Simulation summary

Within r2SCAN, F in an interstitial site at the commensurate IrAl(110)/TaN(0001) interface, TaN in the WC-type structure with Ta termination (1.14 nm² of interface per solute atom, surface cell ratio 9:16, relative rotation 5.9°, residual TaN strain -0.4% / -4.2%) (remark: not checked against measurements; an idealized interface, with no sites tried inside the TaN; the host has moments that may be an artifact; the conductor would break within itself first) is found to have a surface segregation energy of an interstitial solute from bulk IrAl onto the TaN fracture surface (< 0 when bound) of -6.88 eV.